antimony telluride, primary knock-on tellurium atom, tetradymite structure, bonded to 6 Sb, 140-atom cell at 0 K, at r2SCAN+rVV10's lattice, kicked along [0.07 -1 0.93 0.13], 47° from pointing at a bonded neighbour, on a line that passes 1.9 Å from the Te atom 4.0 Å ahead, one trajectory after a recoil of 13.1 eV
functional: r2SCAN molecular dynamics
time of the highest potential energy: 274.4 fs
distance of the struck atom from its site (at the highest potential energy): 3.53 Å
closest Sb-Sb approach in the cell: 2.88 Å
closest Sb-Te approach in the cell: 2.44 Å
closest Te-Te approach in the cell: 2.41 Å